Computed values

According to PET-OMat-S (machine-learned potential), wurtzite AlP [P63mc] (+1.6% biaxial strain in the (0001) plane) has a V/N of 21 Å³ per atom.